Calculated properties

Co2Ni2Cu3 (Imm2) by optB88-vdW → magnetic moment 0.58 μB per atom
CrNbHfN3 (C2/c) by MS-PBEl → magnetic moment 0.48 μB per atom
FeScC2 (P4/nmm) by WC → magnetic moment 0.22 μB per atom
SrIrFe (Imma) by GGA-PBEsol → magnetic moment 0.86 μB per atom